{"compound": "BaAg2SiSe2Te2", "space_group": "C2", "system": "As substituting for Se, 1 in 8", "method": "optB88-vdW", "remark": "doubtful: it includes the strain energy of another functional's geometry", "substitution energy [eV]": 1.52}
{"compound": "spinel Ni2GeO4", "system": "Pb at the Ge position (Pb_{Ge}), site fraction 1/4", "method": "DFT (LDA)", "remark": "doubtful: it includes the strain energy of another functional's geometry", "substitution energy [eV]": 2.69}
{"compound": "gadolinium nickel arsenide Gd2Ni12As7", "space_group": "P-6", "system": "Ba at the Gd position (Ba_{Gd}) (18-fold site), site fraction 1/4", "method": "SevenNet-0 (machine-learned potential)", "substitution energy [eV]": 2.03}
{"compound": "GeBi2Te4", "space_group": "R-3m", "system": "Co substituting for Bi, 1 in 8", "method": "MACE-MPA-0 (machine-learned potential)", "remark": "doubtful: it includes the strain energy of another functional's geometry", "substitution energy [eV]": 1.33}